Simulation summary

ZnF2(110), ligand transfer F* + AlCl2(CH3) → Cl* + AlFCl(CH3), which hands Cl to a top Zn atom (originally bonded to 5 F), 1.65 nm² cell; r2SCAN+rVV10 (remark: not checked against measurements); energy of the most strongly bound state found relative to the separated reactants -3.39 eV; ΔE<sub>rxn</sub> from the most strongly bound state found to the separated products 2.89 eV
gas-phase reaction TaF5(AsH3) → TaF5 + AsH3; ωB97M-V//PBE0-D3(BJ) (remark: not checked against measurements); Gibbs free energy change of the reaction at 298 K and 1 bar 1 kJ/mol; Gibbs free energy change of the reaction at 500 K and 1 bar -28 kJ/mol; Gibbs free energy change of the reaction at 700 K and 1 bar -57 kJ/mol
InP [F-43m], ordered alloy with beryllium at a site fraction x = 1/8 on the indium sublattice, neutral In<sub>7</sub>BeP<sub>8</sub> supercell, space group F-43m, (111)[11-2] shear, all other stress components relaxed; r²SCAN; Cauchy shear stress τ under 39.4% shear deformation 4.94 GPa
amorphous InGaZnO4 (cooled at 270 K/ps), O atom (neighbours Zn at 2.03 Å (which has 5 O), In at 2.05 Å (6 O), In at 2.14 Å (4 O); 3.57 Å from the defect) at an O vacancy with one H 3.0 Å away (charge -1; as H on metal; the missing O was bonded to 1 In, 1 Ga and 1 Zn; the metals nearest to the vacant site are Zn at 1.6 Å, In at 2.0 Å, Ga at 2.5 Å, Zn at 3.1 Å and Zn at 3.5 Å); LAK on r2SCAN geometries (remark: such values missed their lab check; a learned potential made the glass; it may ionize in a larger cell; metals trap two of the electrons, and in HSE06 such forms are almost never as stable as charge +1; includes a lasting rearrangement of the glass); C_Q(¹⁷O) 4.76 MHz; η<sub>Q</sub> 0.07